First-principles data

We ran HSE on Mg substituting for In (site 4 of 5) in In5GaP2Sb4 (Pmm2) (1 in 10) (remark: doubtful: the cell isn't fully relaxed) and found that its substitutional energy is 0.28 eV. We ran HSE on Li substituting for Zn (site 3 of 5) in CdZn5Se3Te3 (Cm) (1 in 15) (remark: doubtful: it includes the strain energy of another functional's geometry) and found that its substitutional energy is 0.32 eV. We ran WC on Ru substituting for Co in TaCoAl5 (P4/mmm) (1 in 4) (remark: doubtful: it includes the strain energy of another functional's geometry) and found that its substitutional energy is -0.07 eV. When a Ge_Co center in L21 SnCo2Mn (1 out of 16) is calculated with SevenNet-l3i5 (machine-learned potential), the substitutional energy is 1.88 eV. We ran r²SCAN on an O_S center (site 4 of 7) in ordered InSe0.125S0.875 (Pm) (1 out of 14) and found that its substitutional energy is -1.07 eV. We ran r2SCAN+rVV10 on an As_Te center (6-fold site) in MnCaBaTe3 (Cmcm) (1 out of 18) (remark: not the ground state; doubtful: it includes the strain energy of another functional's geometry) and found that its substitutional energy is 1.32 eV. When an Au_Zn center in Zn2WTi3 (P4/mmm) (1 out of 8) is calculated with SG4 (remark: doubtful: it includes the strain energy of another functional's geometry), the substitutional energy is -0.48 eV. When a Sb_Ag center (site 1 of 2) in 4H hexagonal Ag (1 out of 36) is calculated with r²SCAN (remark: doubtful), the substitutional energy is 0.11 eV. When a Mg_Al center in ordered Sc0.5In0.25Al0.25N (Cmmm) (1 out of 6) is calculated with SCAN+rVV10 (remark: doubtful: it includes the strain energy of another functional's geometry), the substitutional energy is 1.35 eV. We ran HSE on a Ni_Co center in Co2Ta9S6 (P-62m) (1 out of 4) and found that its substitutional energy is -0.73 eV. We ran PET-OMat-S+D3(BJ) (machine-learned potential) on Hf substituting for Y in double perovskite Ba2YSbO6 (Fm-3m) (1 in 4) and found that its substitutional energy is -0.06 eV. We ran SevenNet-l3i5 (machine-learned potential) on a Zr_Ta center (site 2 of 2) in Ru6NbTa2Ti3 (P4mm) (1 out of 4) and found that its substitutional energy is -0.51 eV. We ran HSE on a Br_Se center in ordered Mg0.25Hg0.75Se (P-43m) (1 out of 16) (remark: doubtful: it includes the strain energy of another functional's geometry) and found that its substitutional energy is 0.27 eV. When Hf substituting for Nb in NbMo5 (C2/m) (1 in 6) is calculated with MACE-MPA-0 (machine-learned potential), the substitutional energy is 0.00 eV. When Mg substituting for Hg in HgTe (P3221) (1 in 12) is calculated with rev-vdW-DF2 (remark: doubtful: it includes the strain energy of another functional's geometry), the substitutional energy is -1.15 eV. We ran r²SCAN on a Zn_Hg center (site 1 of 2) in ordered Mg0.2Cd0.4Hg0.4Te (Cm) (1 out of 6) and found that its substitutional energy is -0.70 eV.